Computed values

crystal, symmetry, case, theory, remark, result, expt.
BaGeO3, P63mc, -, DFT (PBEsol), -, average electron effective mass 0.36 mₑ, -
AlB5N6, R32, -1.6% uniaxial strain along [11-20], MACE-MPA-0+D3(BJ) (machine-learned potential), doubtful: it relaxed to a cell whose proportions differ from the given one's by over 8%, V/N 10.6 Å³/atom, -
Nb2CSi, R-3m, -, PET-MAD-S 1.6 (machine-learned potential), -, Voigt–Reuss–Hill shear modulus 83.04 GPa; isotropic Young's modulus in the Voigt–Reuss–Hill (VRH) scheme 218.4 GPa; elastic stiffness coefficient c11 287.0 GPa; elastic stiffness coefficient c12 125.4 GPa; elastic stiffness coefficient c13 163.3 GPa; elastic stiffness coefficient c33 303.1 GPa, -
stannite-type copper manganese tin selenide, -, -, DFT (PBEsol), -, V/N 22.9 Å³/atom, -
B2 caesium chloride, -, -, HSE06@PBE, -, calculated energy gap 6.65 eV, band gap 8.3 eV
In3Ga, Cmmm, -1.5% biaxial strain in the (100) plane, r2SCAN meta-GGA, -, first-shell In bond distance (max.) 3.263 Å; strain along the (100) plane normal 1.333 %, -
Ge4Li9, P63/mmc, -, r2SCAN meta-GGA, doubtful: it includes the strain energy of another functional's geometry, E_form -0.37 eV per atom, -
SnSi2, Imm2, -, SCAN, -, calculated Eg^dir 0.913 eV, -